Calculated properties

formula  space group  functional  result
CdAlPS  R3m  r²SCAN  bulk modulus B0 76 GPa
Al3Y2GaN6  P-6m2  DSH  calculated band gap Eg 2.3 eV